Calculated properties

Q: What does PBEsol + Boltzmann transport with a constant mean free path give for Y3ReB7 (Cmcm) (r2SCAN structure, axes a < c < b) (remark: not checked against measurements)?
A: The transverse orbital magnetoresistance ratio averaged over three axes for field times mean free path of 100 T nm is 3.1 %, the transverse orbital magnetoresistance ratio averaged over three axes for field times mean free path of 1000 T nm is 70 %, the orbital contribution to the longitudinal magnetoresistance at Bλ = 100 T nm, averaged over x, y and z is 1.6 % and the orbital contribution to the longitudinal magnetoresistance at Bλ = 1000 T nm, averaged over x, y and z is 30 %.

Q: What does r²SCAN+rVV10 give for the reaction O-H* + MoOF4 → O-MoOF3* + HF on amorphous Al2O3 with 7.2×10¹⁴ OH/cm² (1.11 nm² cell) (remark: one patch of a glass that a learned potential made; other bonds change too; the slab has a lower form)?
A: The Bader net atomic charge of the reacting O at the saddle point is -1.23 e, the Bader net atomic charge of the reacting H at the saddle point is 0.67 e, the Bader net atomic charge of the reacting Mo at the saddle point is 2.98 e and the Bader net atomic charge of the reacting F at the saddle point is -0.76 e.

Task: estimate the a mean-field microkinetic model on optB88-vdW//rev-vdW-DF2 (worse than guessing on published processes) result for thermal ALD of Ru on Ru(10-15) from Ru(Me-amd)2(CO)2, then H2 (doses: 10 Pa for 2 s then 100 Pa for 10 s, with 5 s purges, Me-amd: N,N'-dimethylacetamidinate) (remark: this model missed its lab check; every site acts as a step edge in the model; the precursor already loosens a ligand as it lands; the model has no sink for the precursor's carbon, so any that stays limits growth; no sign that the precursor is stable; near this end, growth that counts as self-limited may still rise with the dose; near this end, the cycles swing, perhaps falsely, and their mean is taken).
Answer: high-temperature end of the ALD window for a scan from 50 to 400 °C 125 °C

Q: What does DFT-PBEsol give for wurtzite-structure ZnO with 66.7% of its cation sites occupied by Mg (stress-free, one quasi-random Mg32Zn16O48 cell) (remark: the same calculation in r2SCAN+rVV10 missed its lab check)?
A: The electronic dielectric constant in the basal plane is 3.48 and the optical dielectric constant along the c-axis is 3.57.